Calculated properties

CsCrSe2 (R-3m) by r2SCAN meta-GGA => atomic volume 26 Å^3/atom